Calculated properties

At the DFT-r2SCAN level, lanthanum tantalate(101) surface (I4₁/a) (thickness t = 9.7 Å) shows a CBM depth below vacuum of 0.8 eV.
At the DFT-PBEsol level, a neutral aluminum antisite on the zinc site (AlZn) (4-fold site) in Al₅Zn₃Sr₂ (P-4m2) (30-atom cell, chemical potentials of the pure elements) shows an E_f of -0.2 eV.
At the DFT-PBEsol level, a neutral Se-on-Te antisite in Sc2TeSe (P-6m2) (48-atom cell) shows a DOS within ~0.4 eV of EF of 0.733 states/eV per atom.
At the DFT-PBEsol level, SnIn₃Au₃(10-11) surface (R-3) (thickness t = 13.1 Å) shows a calculated electronic band gap of 0.0 eV.
At the rev-vdW-DF2 level, GaY₂Te(11-20) surface (R-3m) (thickness t = 10.1 Å) (remark: doubtful: it includes the strain energy of another functional's geometry) shows a specific surface energy of 1.2 J/m2.
According to DFT-PBEsol, Al₆MnSi₂(10-10) surface (P-62m) (thickness t = 5.9 Å) has a DOS within ~0.2 eV of EF of 0.401 states/eV per atom and a largest atomic spin magnetic moment of 1.156 μB.
According to DFT-PBEsol, the (001) surface of TaNb2O6 (P42/mnm) (13.1 Å film) has a WF of 3.3 eV.
At the DFT-r2SCAN level, iron replacing copper (FeCu) in Cu₂LiSi (Fm-3m) (1-in-16 replacement) (remark: doubtful) shows a total spin moment per cell of 2.59 μB.
At the DFT-HSE06 level, a neutral yttrium monovacancy (VY) (site 1 of 3) in Ag₄Y₃Mg (P4/mmm) (32-atom cell, chemical potentials of the pure elements) (remark: doubtful: it includes the strain energy of another functional's geometry) shows an E_f of 1.8 eV.
At the DFT-PBEsol level, Fe₂Ge₈As₃P₅ (P1) shows a directionally averaged hole effective mass (harmonic mean) of 2.144 m_0 and an optical transition energy (median) of 2.947 eV.
According to vdW-DF, Ir₂TiScLa(100) surface (I-4m2) (thickness t = 8.5 Å) has a WF of 2.7 eV.
At the DFT-HSE06 level, Ga₂InCdAu₇ (C2) shows a calculated electronic band gap of 0.0 eV.
According to DFT (LDA), In₂GeTe(110) surface (I-42d) (thickness t = 9.0 Å) has a CBM depth below vacuum of 3.9 eV.
According to r²SCAN+D3(BJ), UNa₂I₆ (R-3) (remark: doubtful: the run may have ended in a false, metastable or unconverged electronic or spin state) has a largest atomic spin magnetic moment of 2.133 μB.
At the DFT-HSE06 level, Zn₂SrK₂S₄(010) surface (C2/m) (thickness t = 6.0 Å) shows an ionization potential (IP) of 3.5 eV.
At the DFT-HSE06 level, gallium replacing indium (GaIn) (site 2 of 2) in AlIn₃P₂As₂ (Amm2) (1-in-12 replacement) shows a calculated largest eigenvalue gap in the neighborhood of the Fermi level of 1.368 eV and a calculated occupied-unoccupied gap of 1.368 eV.
According to DFT-r2SCAN, a neutral sulfur antisite on the antimony site (SSb) (3-fold site) in a sheet of Sb₂AsS₂ (30-atom host supercell) has a calculated largest eigenvalue gap in the neighborhood of the Fermi level of 1.354 eV and a calculated occupied-unoccupied gap of 0.000 eV.
At the SG4 level, Cu₂CaSrAs₂(11-20) surface (P-3m1) (thickness t = 8.3 Å) shows a CBM depth below vacuum of 3.0 eV.
According to r²SCAN+D3(BJ)-ATM, InSbSe₃ (P3m1) has a mean atomic volume of 27 Å³/atom.
At the DFT-r2SCAN level, aluminum replacing lead (AlPb) (site 1 of 2) in Pb₂NaKBr₆ (R3) (1-in-6 replacement) shows a total spin moment per cell of 1 μB and a largest atomic spin magnetic moment of 0.376 μB.
At the BLYP level, the (010) surface of NaAgN2O4 (Fdd2) (8.3 Å film) shows a CBM depth below vacuum of 3.8 eV.
At the DFT-PBEsol level, Ga₂Zn₇Sc₃(100) surface (C2/m) (thickness t = 8.5 Å) shows a calculated electronic band gap of 0.0 eV.
According to DFT-r2SCAN, Zn₂BaAsSb(100) surface (P4/nmm) (thickness t = 4.8 Å) has a WF of 3.9 eV.
At the DFT-HSE06 level, platinum replacing copper (PtCu) in AlCuRh₂ (Fm-3m) (1-in-8 replacement) shows a DOS within ~0.4 eV of EF of 0.551 states/eV per atom.
According to DFT-r2SCAN, AgCuAlGaSe4 (Pm) has a speed of sound (shear waves, polycrystal) of 2.043 km s⁻¹ and a Debye characteristic temperature from elastic data of 239.7 K.
At the DFT-r2SCAN level, Al₆Ni₃Co₂Ru(100) surface (P2/m) (thickness t = 6.0 Å) (remark: doubtful: the cell isn't fully relaxed) shows a net spin moment of 0.2 μB per atom.
At the DFT-r2SCAN level, Ni substituting for Pd (site 3 of 3) in Pt3Pd5 (R-3m) (1 in 20) shows a largest atomic spin magnetic moment of 1.279 μB.
According to DFT-r2SCAN, a (11-20) slab of Bi₂AuAs (ca. 10 Å thick, in the ordered crystal's own setting, outermost Au sites occupied by Ag) has a DOS within ~0.2 eV of EF of 0.351 states/eV per atom.
At the r²SCAN+rVV10 level, Sn₂CaK₂S₄(010) surface (C2/m) (thickness t = 4.0 Å) shows a CBM depth below vacuum of 3.1 eV.
At the DFT-r2SCAN level, Sn₃Y₄La₂N₂ (I-4m2) shows a DOS within ~0.4 eV of EF of 0.166 states/eV per atom and a formation energy referenced to the I4/mmm phases of La₆Sn₃N₂ and Y₆Sn₃N₂ of 52.35 meV atom⁻¹.
According to DFT-PBEsol, CrMoW₂N₄ (P-62m) has an a of 4.831 Å, a lattice constant c of 11.19 Å, a crystal density of 12.59 g/cc, a mean NN distance of 2.092 Å and a N–neighbour distance averaged over the 6 closest atoms of 2.134 Å.
According to DFT-r2SCAN, a neutral nickel antisite on the platinum site (NiPt) (site 3 of 3) in Ga₃NiPt₄La₂ (P-4m2) (30-atom cell, chemical potentials of the pure elements) has an E_f of 1.2 eV.